We ran HSE06-D3(BJ)//r2SCAN+rVV10 with a ωB97M-V cluster correction on the etch step (*O)SiF3 + HCl(g) + NH3(g) → *OH + NH3(g) + SiClF3(g) (HCl breaking the last Si-O back bond, with NH3 as the proton's relay; once the site has reacted with 2 HF) on hydroxylated (101) face of α-cristobalite (SiO2) bearing 4.9 Q³ silanols per nm² (1.63 nm² surface cell) (remark: r2SCAN+rVV10 missed its lab check on barriers; a higher saddle may lie on the way; the saddle covers only a later part of the step) and found that its TS energy relative to isolated reactants is -0.31 eV.
When Zr migration by the vacancy mechanism in MoSi2 in I4/mmm (on Mo's site, paired with a vacancy of Mo, rich limits set by the pure elements or spontaneous vacancies, ignoring other compounds) is calculated with RPBE on r2SCAN geometries (remark: the same calculation in r2SCAN missed its lab check; may not be converged with the cell's size; an upper bound; diffusion in real samples may be far faster), the activation energy of diffusion with equilibrium vacancies, Mo-rich is 9.13 eV and the activation energy of diffusion with equilibrium vacancies, Si-rich is 7.75 eV.
We ran HSE06 on r2SCAN+rVV10 geometries on substoichiometric antipolar Pbca ZrO2 missing 1.56% of its oxygen atoms, with the vacancies uncompensated (pseudomorphic to the polar phase's (111) plane biaxially strained by 0%, adopting its own minimum-energy orientation, Zr32O63 cell) (remark: not checked against measurements) and found that its energy difference from the polar Pca2_1 film, E − E_film(Pca2_1) is -8.0 meV per formula unit.
We ran DD-PBE0 on HSE06 geometries on the N-W pair (N_{O}–W_{Hf}) in ordered Hf0.5Zr0.5O2 in Pc, no. 7 (polar orthorhombic phase, Hf and Zr in alternate (001) planes, charge 0, spin 1/2, on the O site with 2 Hf and 1 Zr at a mean 2.11 Å, about C1 symmetry, nucleus: O with 1 W at 2.09 Å, 2 Zr at 2.14 to 2.28 Å and 1 Hf at 2.38 Å, 2.09 Å from the atom with the most spin) and found that its isotropic hyperfine parameter a for ¹⁷O is -1.29 MHz, its anisotropic part b of the ¹⁷O hyperfine interaction (A∥ = a_iso + 2b) is -4.16 MHz, its quadrupolar coupling constant χ of oxygen-17 is -2.20 MHz and its Voronoi spin population of the atom is 0.032 electrons.